First-principles data

r2SCAN+SOC predicts that PdGa (Pm-3m) has a density of states within about 0.2 eV of the Fermi energy of 0.333 states/eV per atom.